First-principles data

With DFT-PBE, we obtain for TlAuBi2 (P4/mmm) an average DOS within approximately ±0.2 eV of the Fermi level of 0.529 states/eV per atom.